DFT-HSE06 predicts that a La_Zr-F_O pair in ordered Hf0.5Zr0.5O2 (Pc) (polar orthorhombic phase, Hf and Zr in alternate (001) planes, charge -1, spin 1/2, on the O site with 1 Hf and 2 Zr at a mean 2.11 Å, about C1 symmetry, nucleus: O with 2 Zr at 2.01 to 2.21 Å and 1 Hf at 2.08 Å, 2.21 Å from the atom with the most spin) (remark: this charge is never the stable one) has a principal component of A(¹⁷O) with the smallest absolute value of -0.34 MHz, an oxygen-17 hyperfine interaction tensor eigenvalue with the middle absolute value of -0.79 MHz, a ¹⁷O principal hyperfine coupling constant (largest in magnitude) of -10.9 MHz and a core spin-polarisation contribution to A_iso(¹⁷O) of 1.86 MHz.

DFT-r2SCAN predicts that N on O's site next to a vacancy of La in rhombohedral LaAlO3 (R-3c) (charge +1, C1 symmetry, local vibrational mode: the 2nd highest of 2 found about its light atoms, an asymmetric O-N-O stretch) (remark: its lab check passed, but had no case like this) has a harmonic wavenumber ν̃ of 868 cm^-1 and a localised-mode wavenumber in the harmonic approximation for ¹⁵N rather than ¹⁴N on the defect's N site of 854 cm^-1.

DFT-r2SCAN gives Zr_Os in cubic AlOs (Pm-3m) a Bader charge on Zr of 1.34 e, a local magnetic moment on Zr of 0 μ_B, a defect relaxation volume of 9.8 Å3, a shortest zirconium-aluminum distance of 2.77 Å and a shortest zirconium-osmium distance of 2.92 Å.

r2SCAN+rVV10 on rescaled rev-vdW-DF2 geometries predicts that sub-surface interstitial N below Ni(111) in its ferromagnetic state (weakest-bound of 2 N_ads per cell (4.2 nm⁻²) taken to its lowest-energy site with depth between 2.15 and 4.3 Å, the rest remaining N_ads) (remark: the same calculation in rev-vdW-DF2 missed its lab check on pure metals) has a relative energy vs. surface N of 0.93 eV.

DD-PBE0 on HSE06 geometries predicts that Li_Mg in magnesium oxide (MgO) (charge +1, spin 1, about Cs symmetry, nucleus: Mg with 6 O at 2.01 to 2.23 Å, 2.23 Å from the atom with the most spin, mean of 2 alike) (remark: HSE06, which gave the structure, may spread the hole too far; the isotropic part lacks core polarization) has a ²⁵Mg isotropic hyperfine coupling constant of 3.14 MHz and a b(²⁵Mg) = (A∥ − a)/2 of -0.37 MHz.

r2SCAN+rVV10//rev-vdW-DF2 gives H2 dissociation (H2* → 2 H*) on Mo(321) with 3.6 preadsorbed N(CH3)2 per nm² (supercell area of 1.11 nm²) (remark: not checked against measurements; an adsorbed state may be short-lived; it may split as it lands) an energy change of the surface reaction, each species adsorbed on its own of -1.52 eV.

LAK with a full core hole on r2SCAN geometries predicts that an O atom (neighbours Ga at 1.86 Å (which has 4 O), Ga at 1.94 Å (3 O), Zn at 1.94 Å (4 O); 3.08 Å from the defect) at an O vacancy (charge 0; the missing O was bonded to 1 Ga and 2 Zn; nearest metals Ga at 1.4 Å, Zn at 1.6 Å, Zn at 2.2 Å, Ga at 3.1 Å and Ga at 3.5 Å) in amorphous Ga-Zn-O with Ga:Zn = 1:1 (remark: such values missed their lab check; a learned potential made the glass) has a defect-induced shift of the same atom's O K-edge onset of -0.78 eV and a shift of the intensity-weighted mean energy of the O K-edge absorption vs. the same atom with the defect absent of -0.09 eV.

r2SCAN+rVV10 gives enol-form Hacac on the clean Nb(110) surface (intact molecule, surface coverage 0.81 nm^-2) (remark: this method missed its lab check; at best metastable, as a reacted form is lower in r2SCAN+rVV10) an E_ads (negative for stable adsorption) of -3.52 eV.

r2SCAN on HSE06 geometries gives Au_In in cubic indium(III) oxide (charge +1, spin 1/2, on the In site with 6 O at a mean 2.18 Å, about Ci symmetry, nucleus: Au with 6 O at 2.03 to 2.27 Å, part of the defect and with the most spin) (remark: transition-metal guests' couplings missed their lab check; this charge is never the stable one; the orbital term is left out, and may be large) an isotropic hyperfine parameter a for ¹⁹⁷Au of -20.1 MHz and a b(¹⁹⁷Au) (A_∥ = A_iso + 2b) of 15.9 MHz.

DFT-r2SCAN predicts that Mg_i diffusion in trigonal diniobium nitride (Nb2N) (P-31m) has a Q_B(Mg, TS) from Bader charge analysis of 1.28 e, a transition-state magnesium magnetic moment of 0 μ_B, a V_rel (saddle point) of 15.8 Å3, a nearest magnesium-niobium distance at the transition state of 2.26 Å and a nearest magnesium-nitrogen distance at the transition state of 2.68 Å.

DD-r2SCAN gives a Zr_Si-B_Si pair in α-quartz silica (energetically preferred configuration in each charge state) (remark: not checked against measurements) an Ω_rel for q = -1 with E_F at the valence-band maximum of 8.8 Å3, a relaxation volume (charge state -1, electron reservoir at the CBM) of -11.9 Å3, a sensitivity of the defect formation energy to biaxial tensile strain in the (001) plane, charge state -1, electron chemical potential at the VBM of -51 meV/%, a dE_f/dε for uniaxial stress ∥ [100] (ε > 0 in tension, q = -1, E_F = E_VBM, min. over orientations) of -66 meV/% and an upper limit over orientations of the formation energy vs. tensile strain slope, uniaxial stress along [100], charge -1, Fermi energy at the valence band edge of 46 meV/%.

PBE0-D3(BJ)/SMD//B3LYP-D4 gives the wet-etch step in which aqueous OH⁻ breaks the Zr-O bond of the ZrO2 cluster model ZrF3-OZr(OH)3 (extra explicit H2O: 3, etchant: 1 mol/L, reaction type: hydrolysis) (remark: this method missed its lab check; the change with temperature is unreliable; the metal has fewer neighbors than in many solids, so may react far more easily than its film; the metal may hold too few waters; ωB97M-V's barriers on metals are below measured ones; forms with a further bridge, which can be much lower, were left out) a per-bond log10 TST rate (rate in s⁻¹) for 1 M etchant at T = 80 °C of 4.4.

DFT-PBEsol gives the band of the antisymmetric C-H stretch of CH3 bonded to N (the highest in wavenumber of 3 such; 2 modes per cell) at the reacting site after the step Ti(NMe2)4 → Ti(NMe2)3* + NMe2* on pristine Ir(111) slab (1.0 nm² surface cell) (remark: such values missed their lab check in r2SCAN+rVV10; the product may have lower forms) an intensity-weighted band centre (harmonic) of 3039 cm^-1.

r2SCAN + T-matrix and Boltzmann transport predicts that Fe_Al in aluminum antimonide (AlSb) (charge q = 0, 2S = 5) (remark: this method missed its lab check; leaves out scattering by the defect's spin or reorientation) has a concentration of defects at which the phonon thermal conductivity at room temperature falls by 10% of 1.2e+19 cm^-3 and a concentration of defects at which the phonon thermal conductivity at room temperature falls by 50% of 1.6e+20 cm^-3.

r2SCAN+rVV10 predicts that the reaction H(surface) + 1/2 Cl2(g) → Cl(surface) + 1/2 H2(g) on Ge(100)-(2×1), with one H on each dimer atom, after replacing 1.6 H per nm² by Cl (1.28 nm² cell) (remark: this method missed its lab check on metals) has an avg. reaction energy, zero to current coverage of -1.66 eV.

DFT-r2SCAN predicts that an unsupported 1.09-nm-thick nanosheet with (111) faces, made of cubic triniobium aluminide (Nb3Al) (Pm-3n) (thickness 15 atomic layers, two Al-terminated surfaces, T = 300 K, I ∥ [10-1], resolved by atomic-sphere weights) has a layer-resolved ballistic conductance fraction (layer 7 from the top, Al plane) of 0.3 %, a layer-resolved ballistic conductance fraction (layer 8 from the top, Nb plane) of 14.8 %, a layer-resolved ballistic conductance fraction (layer 9 from the top, Al plane) of 0.3 %, a layer-resolved ballistic conductance fraction (layer 10 from the top, Nb plane) of 13.6 %, a layer-resolved ballistic conductance fraction (layer 11 from the top, Al plane) of 0.2 % and a layer-resolved ballistic conductance fraction (layer 12 from the top, Nb plane) of 12.6 %.

PBEsol on r2SCAN+rVV10 geometries gives a w-Al0.67Sc0.33N(0001) capacitor (Mo(110) electrodes, shorted, V = 0) (8 cation planes thick, ordered alloy with zigzag chains of the rarer cation, bcc Mo strained to fit the film, single domain, with 1/3 F added for each outermost cation at its top interface, polarized toward the top interface) (remark: the same calculation in HSE06 missed its lab check) a Φ_n (P pointing away from the interface) of 0.78 eV, a φ_Bn at the interface where P points from the film into the electrode of 1.11 eV, a hole Schottky barrier height with polarization pointing away from the interface of 2.06 eV and a hole Schottky barrier height with polarization pointing toward the interface of 1.73 eV.

DFT-r2SCAN predicts that an O atom (bonded to 1 In and 2 Zn; 2.67 Å from the defect) at interstitial H (charge -1; as H on metal; nearest metals Zn at 1.6 Å, In at 2.0 Å, In at 2.7 Å, Zn at 2.7 Å and Zn at 2.8 Å) in amorphous In-Zn oxide (In:Zn = 1:1) (remark: not checked against measurements; a learned potential made the glass; usually not the lowest form at this charge; includes a lasting rearrangement of the glass; without the cell's charged background, about 0.2 eV higher per unit of positive charge; with the core hole its sign may differ) has an O 1s BE shift (initial state only) vs. mean O BE of the defect-free film of -0.05 eV and an initial-state contribution to the O 1s binding energy shift, referenced to the same atom with no defect present of -0.05 eV.

r2SCAN on r2SCAN+rVV10 geometries predicts that a C atom (in a molecule with no bond to the surface; bonded to O and Mo; one of 6 alike) of intact adsorbed Mo(CO)6 on amorphous InGaZnO4 bearing 6.9 OH groups per square nanometer (θ = 0.86 nm⁻²) (remark: one small patch, and a learned potential made the glass; the surface is metastable, as it has a lower form) has an atoms-in-molecules (AIM) charge on C in the ground state of 0.89 e, a Bader charge on core-ionised C, counting the hole's positive charge of 0.37 e, an increase in the adsorbate's Bader electron population with the core hole (an overestimate of the charge transfer) of 0.06 and a range of initial-state C 1s core-level shifts among like atoms (max − min) of 0.13 eV.

PBEsol (partly with r2SCAN force constants) + T-matrix and Boltzmann transport predicts that Br_Si in silicon (Si) (q = +2, 1 unpaired spin, defect density 1e20 cm⁻³, without phonon-carrier scattering) (remark: the same calculation in r2SCAN missed its lab check on dopants that give free carriers; leaves out scattering by the defect's spin or reorientation; from a small supercell, whose images affect the defect strongly) has an average phonon-defect relaxation rate 1/τ at 1 THz, mass mismatch only of 0.12 ns⁻¹, an average phonon-defect relaxation rate 1/τ at 1.5 THz, mass mismatch only of 0.80 ns⁻¹, an average phonon-defect relaxation rate 1/τ at 2 THz, mass mismatch only of 4.0 ns⁻¹, an average phonon-defect relaxation rate 1/τ at 3 THz, mass mismatch only of 110 ns⁻¹, an average phonon-defect relaxation rate 1/τ at 4 THz, mass mismatch only of 53 ns⁻¹ and an average phonon-defect relaxation rate 1/τ at 6 THz, mass mismatch only of 37 ns⁻¹.

ωB97M-V/SMD//B3LYP-D4 gives the aqueous oxidation of the Si-H bond of SiF3-H by peracetic acid with HF (stepwise oxidation by 1 molar preassociated etchant with 3 added explicit waters) (remark: this method missed its lab check) a Gibbs free energy change from the separated reactants to the product complex at 25 °C of -473.9 kJ mol⁻¹.

r2SCAN+rVV10 gives the reaction B-O + HCl → B-Cl + H-O of one molecule with one B-O bond in BSG dielectric containing four boron atoms per 15 silicon atoms (represented by Si30B8O72) (one 1.37 Å bond selected for a low-lying TS, attacked B [3 O], leaving O [1 B, 1 Si], angle 130° to the bond, reactant complex) (remark: the glass is a bond-switching model) a leaving-group distance d(B–O_lg) at the attacked B of 1.38 Å, an internuclear distance r between the attacked boron and the chlorine of the attacking molecule of 4.18 Å, a Cl–H distance (Cl from the molecule, H the transferred atom) of 1.29 Å and a d(O_leaving–H_transferred) of 2.02 Å.

DFT-r2SCAN gives V_O defect in the interface region of SiO2 on GaN(1-100) (0.7 Å into the amorphous SiO2 from interface 1, total charge +2, reaction: H in the O vacancy + H on a nearby anion → the vacancy + H2) (remark: one path at one site in one model; the H2 is bound to the site; not checked against measurements) a forward barrier height of 0.47 eV, a reverse barrier of 0.69 eV and an energy of reaction (final minus initial state) of -0.22 eV.

PBEsol + SOC + Landauer transport predicts that Cl at the Σ3 (111)[1-10] symmetric tilt grain boundary in bcc W (interstitial, 1.44 solute atoms per nm²) (remark: the same calculation in r2SCAN missed its lab check on pure metals' clean boundaries; may not be converged) has a RA_doped − RA_clean of -0.16 fΩ m², an ASR (area-specific resistance) of 1.29 fΩ m², a R̄ of 50.4 % and an area-normalized Landauer conductance of 0.3917 ×10¹⁵ S/m².